Simulation summary

r2SCAN predicts that an indium dopant on a palladium site in PdAu2Zn5 intermetallic in C2/m, no. 12 (on 1 of 4 sublattice sites) has an a of 6.101 Å, a b-axis length of 5.906 Å, a unit-cell parameter c of 7.400 Å, an avg. dopant–NN distance (14 neighbors) of 2.952 Å and a relative change in volume per atom of 2.489 %.

HSE12s predicts that a (10-11) slab of Pd8AuSn6 intermetallic in R-3, no. 148 (12.4-Å-thick slab) has an average DOS within approximately ±0.2 eV of the Fermi level of 0.356 states/eV per atom.

HSEsol gives Ir substituting for Rh in Nb6MnRh in Pm-3 (1 in 4) an average DOS within approximately ±0.4 eV of the Fermi level of 0.566 states/eV per atom.

HSE06 predicts that Pt5Se2S2 in Pc, no. 7 has an average DOS within approximately ±0.4 eV of the Fermi level of 0.238 states/eV per atom.

r2SCAN predicts that a (100) slab of manganese germanide Mn2Ge in I4/mmm, no. 139 (8.8-Å-thick slab) has a γ_surf of 1.32 J/m².

HSE12s predicts that a (100) slab of Ta4Ru intermetallic in I4/m, no. 87 (7.2-Å-thick slab) has a computed E_gap of 0.00 eV.

r2SCAN gives a (10-10) slab of Ta4W2Mo3 intermetallic in P-3m1, no. 164 (3.9-Å-thick slab) a WF of 4.24 eV.

r2SCAN predicts that Be substituting for Te in γ-TeO2 in P212121 (1 in 8) has an avg. dopant–NN distance (4 neighbors) of 1.639 Å.

r²SCAN+SOC predicts that the (001) surface of Au2Cu in I4/mmm (11.0 Å film) has an average DOS within approximately ±0.2 eV of the Fermi level of 0.265 states/eV per atom.

LDA gives a (100) slab of Co2NiAl intermetallic in I-4m2, no. 119 (3.6-Å-thick slab) a γ_surf of 2.67 J/m².

HSE06 predicts that B4P3Sb in I-42m, no. 121 has a computed E_gap of 1.66 eV.

HSE06 predicts that ordered Sn2CdTe2.5S0.5 in Cmmm, no. 65 has an average DOS within approximately ±0.4 eV of the Fermi level of 0.112 states/eV per atom.

HISS predicts that a (110) slab of Sc3CoZn2 intermetallic in P4/mmm, no. 123 (6.8-Å-thick slab) has an average DOS within approximately ±0.2 eV of the Fermi level of 0.476 states/eV per atom, a spin polarization P close to the Fermi level of 13.96 % and a highest spin moment of any atom of 1.715 μB.

HSE06 predicts that ordered In0.375Ga0.125Al0.5N in Cm, no. 8 has a computed maximum gap around the Fermi energy of 2.293 eV and a computed gap between the highest occupied and lowest unoccupied levels of 2.293 eV.

HSE06 gives a neutral gold vacancy in CaAuZn3 intermetallic in C2/c, no. 15 (supercell of 30 atoms) an average DOS within approximately ±0.4 eV of the Fermi level of 0.387 states/eV per atom.

r2SCAN gives a neutral fluorine vacancy in cesium silver lead fluoride CsAgPbF6 in P312, no. 149 (supercell of 27 atoms) a total magnetic moment per cell of 1 μB and a highest spin moment of any atom of 0.564 μB.

PBEsol predicts that Ti3WRu4 intermetallic in R-3m, no. 166 has an elastic modulus C33 of 388.0 GPa, an elastic modulus C44 of 72.71 GPa, a Hill-averaged Poisson ratio of 0.359, a longitudinal sound speed in the polycrystalline material of 5.809 km/s, a polycrystalline transverse sound velocity of 2.725 km/s and a Debye temperature derived from elastic moduli of 376.6 K.

r2SCAN gives CsBH4 in F-43m, no. 216 a ΔHf of -0.46 eV/atom. In experiments on CsBH4 (face-centred cubic, Fm-3m), the formation enthalpy is -63 kcal/mol (298 K).

r2SCAN predicts that SrAu2Al2 in P4/nmm has an average DOS within approximately ±0.2 eV of the Fermi level of 0.408 states/eV per atom.

GAM gives the (11-20) surface of La2Ni2AsP in P-6m2 (4.1 Å film) (remark: doubtful: it includes the strain energy of another functional's geometry) a γ_surf of 0.88 J/m².

PBEsol gives a gallium dopant on an iron site (site 4 of 4) in iron germanide Fe13Ge3 in Pm-3m, no. 221 (on 1 of 26 sublattice sites) an average DOS within approximately ±0.4 eV of the Fermi level of 0.872 states/eV per atom, a spin polarization P close to the Fermi level of -7.32 % and a highest spin moment of any atom of 2.475 μB.

r2SCAN gives a selenium dopant on a tellurium site in copper zinc gallium telluride CuZn2GaTe4 in I-42m, no. 121 (on 1 of 20 sublattice sites) a computed maximum gap around the Fermi energy of 1.106 eV and a computed gap between the highest occupied and lowest unoccupied levels of 1.106 eV.

r²SCAN+SOC gives a (11-20) slab of RuIr intermetallic in P-6m2, no. 187 (5.4-Å-thick slab) a WF of 4.70 eV.

r2SCAN gives a neutral lead vacancy (site 4 of 6) in SnPb6SSe6 in Cm, no. 8 (supercell of 42 atoms) an average outward displacement of the defect's nearest neighbors of 0.110 Å and a largest host-atom relaxation distance of 0.217 Å.